| Crystal | Case | Functional | Remark | Vertical defect level above the valence band edge of amorphous In3GaZn2O8, charge state 0 to -1 [eV] | Relaxation energy after the vertical transition from charge 0 to -1 [eV] | Configuration-coordinate difference ΔQ between the 0 and -1 charge states [amu^½ Å] |
|---|---|---|---|---|---|---|
| In substituting for Hf near the a-HfO2/a-In3GaZn2O8 interface | 0.0 Å deep in the a-In3GaZn2O8 layer measured from interface 1, bonded to 6 O | HSE06 | one site in one model; a metastable level; the glass itself may hold the carrier; this method missed its lab check; includes rebonding | 2.49 | 1.74 | 5.6 |